DFT results

wurtzite InP (P63mc), (10-10) surface, 3.6 Å film by PBE+D3(BJ) → ionisation energy 5.26 eV [lab value: InP (phase not stated): ionisation energy 5.69 eV (photothreshold)]
Mg₄O₅Zn (I4/mmm) by DFT (PBEsol) → B_0 166 GPa
Ga₃GeTa₁₂ (Fm3̄) by MACE-MPA-0 (machine-learned potential) → B_0 122 GPa
CdMgO₃Zn (Cm) by DFT (r2SCAN) → enthalpy of formation -1.89 eV per atom